Calculated properties

monoclinic In2GaAs2Sb in Cm, monoclinic by DFT-r2SCAN → E_f -0.3 eV/atom
CdMg3SeTeS2 in Pmm2 by DFT-PBEsol → mean nearest-neighbour (NN) distance of sulfur for a coordination number of 4 2.498 Å